zinc-blende GaAs [F-43m], Pt on Ga's site, charge 0, spin 3/2, about Td symmetry, nucleus: As with 4 Ga at 2.45 to 2.46 Å, 6.18 Å from the atom with the most spin, mean of 12 alike by r2SCAN on HSE06 geometries (remark: the ground state is unsure; the isotropic part lacks core polarization; in a test radical the isotropic part was over 25% off the all-electron value) -> ⁷⁵As isotropic hyperfine coupling constant a_iso 16.3 MHz, axial hyperfine interaction parameter b for ⁷⁵As (where A∥ = a + 2b) 3.95 MHz